Compound	Symmetry	System	Method	Remark	E_surf [J/m2]
(100) orthorhombic Pt2MgCa2 surface	Immm, no. 71	6.4 Å film	HSEsol	doubtful: it includes the strain energy of another functional's geometry	1.13
(110) tetragonal Ru4NbHf5 surface	P4/mmm, no. 123	9.1 Å film	DFT (PBEsol)	-	2.37
(110) tetragonal Ga4Ir5Ru surface	P4/mmm, no. 123	8.0 Å film	r2SCAN meta-GGA	-	1.88
HfNb2C3	P-3m1	(10-10) surface, 8.3 Å film	DFT (PBEsol)	-	3.87